Simulation summary

At the r2SCAN level, Ni₅In₃ [Cmmm] shows an electronic DOS in a window of about ±0.4 eV centered on the Fermi energy of 0.559 states/eV per atom.
According to r2SCAN, a neutral O interstitial in K3TiNb2O9 [P-3m1] (30-atom cell) has an electronic DOS in a window of about ±0.4 eV centered on the Fermi energy of 0.000 states/eV per atom.
According to HISS, the point defect V_Pd⁰ in YPdGa₂ [Cmcm] (32-atom host supercell) has an electronic DOS in a window of about ±0.4 eV centered on the Fermi energy of 0.324 states/eV per atom.
At the r2SCAN level, the point defect V_O⁰ (2-fold site) in a sheet of WMo₂O₈ (33-atom host supercell) shows an electronic DOS in a window of about ±0.4 eV centered on the Fermi energy of 0.258 states/eV per atom.